DFT results

Compound; Case; Functional; Remark; Result
gaseous Ir(C2H4)2; name: bis(ethylene)iridium; ωB97M-V//ωB97X-D3(BJ); -; anion relaxation energy (E_relaxed − E_neutral geometry) 0.00 eV
gaseous GeCl2(OtBu); name: (tert-butoxo)dichlorogermanium; ωB97M-V//ωB97X-D3(BJ); -; anion relaxation energy (E_relaxed − E_neutral geometry) -1.05 eV
gaseous Mn(CO)3; name: tricarbonylmanganese; ωB97M-V//ωB97X-D3(BJ); "a ground state's spin is unsure; spin-contaminated"; anion relaxation energy (E_relaxed − E_neutral geometry) -0.23 eV
gaseous GaF3(CO); name: carbonyltrifluorogallium; ωB97M-V//ωB97X-D3(BJ); -; anion relaxation energy (E_relaxed − E_neutral geometry) -1.53 eV
gaseous TiCl3(NEt2); name: trichloro(diethylamido)titanium; ωB97M-V//ωB97X-D3(BJ); -; anion relaxation energy (E_relaxed − E_neutral geometry) -0.55 eV
gaseous RuS; name: ruthenium monosulfide; ωB97M-V//ωB97X-D3(BJ); -; anion relaxation energy (E_relaxed − E_neutral geometry) -0.02 eV
gaseous SbFCl; name: chlorofluoroantimony; ωB97M-V//ωB97X-D3(BJ); a ground state's spin is unsure; anion relaxation energy (E_relaxed − E_neutral geometry) -0.18 eV
gaseous MoSF; name: fluorosulfidomolybdenum; ωB97M-V//ωB97X-D3(BJ); a ground state's spin is unsure; anion relaxation energy (E_relaxed − E_neutral geometry) -0.09 eV
gaseous SnCl2(OEt); name: dichloro(ethoxo)tin; ωB97M-V//ωB97X-D3(BJ); -; anion relaxation energy (E_relaxed − E_neutral geometry) -0.87 eV
gaseous GaH; name: gallium monohydride; ωB97M-V//ωB97X-D3(BJ); more diffuse functions might bind the anion more; anion relaxation energy (E_relaxed − E_neutral geometry) -0.01 eV
gaseous FeBr(CO); name: bromo(carbonyl)iron; ωB97M-V//ωB97X-D3(BJ); spin-contaminated; anion relaxation energy (E_relaxed − E_neutral geometry) -0.20 eV
gaseous MnOCl; name: chlorooxomanganese; ωB97M-V//ωB97X-D3(BJ); spin-contaminated; anion relaxation energy (E_relaxed − E_neutral geometry) -0.16 eV
gaseous SeOCl; name: chlorooxoselenium; ωB97M-V//ωB97X-D3(BJ); a ground state's spin is unsure; anion relaxation energy (E_relaxed − E_neutral geometry) -0.28 eV
gaseous MoCl5(NHMe2); name: pentachloro(dimethylamine)molybdenum; ωB97M-V//ωB97X-D3(BJ); -; anion relaxation energy (E_relaxed − E_neutral geometry) -0.41 eV
gaseous ZrCl2Br; name: bromodichlorozirconium; ωB97M-V//ωB97X-D3(BJ); "a ground state's spin is unsure; spin-contaminated"; anion relaxation energy (E_relaxed − E_neutral geometry) -0.10 eV
gaseous Ir(CO)(NO); name: carbonyl(nitrosyl)iridium; ωB97M-V//ωB97X-D3(BJ); spin-contaminated; anion relaxation energy (E_relaxed − E_neutral geometry) -0.30 eV
gaseous InMe(NH2); name: amido(methyl)indium; ωB97M-V//ωB97X-D3(BJ); a structure keeps a stray imaginary mode; anion relaxation energy (E_relaxed − E_neutral geometry) -0.38 eV
gaseous CoF(OH); name: fluoro(hydroxo)cobalt; ωB97M-V//ωB97X-D3(BJ); -; anion relaxation energy (E_relaxed − E_neutral geometry) -0.10 eV
gaseous WCl2Br; name: bromodichlorotungsten; ωB97M-V//ωB97X-D3(BJ); -; anion relaxation energy (E_relaxed − E_neutral geometry) -0.58 eV
gaseous ZrF4(OH2); name: aquatetrafluorozirconium; ωB97M-V//ωB97X-D3(BJ); -; anion ΔE_relax (neutral geometry → loosely bound fragments) -0.26 eV
gaseous V(OH)2; name: dihydroxovanadium; ωB97M-V//ωB97X-D3(BJ); "a ground state's spin is unsure; spin-contaminated"; anion relaxation energy (E_relaxed − E_neutral geometry) -0.01 eV
gaseous Ni(C2H4); name: (ethylene)nickel; ωB97M-V//ωB97X-D3(BJ); more diffuse functions might bind the anion more; anion relaxation energy (E_relaxed − E_neutral geometry) 0.00 eV
gaseous MoS2; name: molybdenum disulfide; ωB97M-V//ωB97X-D3(BJ); -; anion relaxation energy (E_relaxed − E_neutral geometry) -0.36 eV
gaseous NiO; name: nickel monoxide; ωB97M-V//ωB97X-D3(BJ); a ground state's spin is unsure; anion relaxation energy (E_relaxed − E_neutral geometry) -0.02 eV